1. free-standing HfO$_{2}$ slab (parent phase: tetragonal P42/nmc, orientation: (101), cation layers: 5), indexed on a 3.6 × 3.6 × 5.2 Å cell, at +1.5% biaxial strain, bare: PBEsol on r2SCAN+rVV10 geometries (remark: not checked against measurements) excess energy of the equally strained parent bulk over the zero-strain bulk monoclinic polymorph (P21/c) 144.7 meV per cation